DFT results

monoclinic FeNbO4 (C2/m, no. 12) was studied in HSE06 hybrid DFT, where its net μ_spin per cell equals 30 μB and its maximum atom-resolved spin moment equals 4.110 μB.
Fe at the Hg position in orthorhombic HgO (1 in 16) was studied in r²SCAN+rVV10 (remark: doubtful), where its substitutional energy equals -1.30 eV.
Pd at the Nb position in 1T-NbS2 (P-3m1, no. 164) (1 in 9) was studied in HSE06+D3(BJ), where its density of states within about 0.4 eV of the Fermi energy equals 0.348 states/eV per atom.
A neutral O interstitial defect in monoclinic NiCu3 (C2/m, no. 12) (32-atom cell) was studied in r2SCAN meta-GGA, where its maximum displacement of a host atom from its unrelaxed position equals 0.178 Å.